SrSc3O5 (Cmcm)
functional: r2SCAN meta-GGA
energy of formation: -3.5 eV per atom

AgMg₈Cd₇Te₁₆ (P-4, #81)
functional: r2SCAN meta-GGA
shear modulus: 10 GPa
Young's modulus: 28 GPa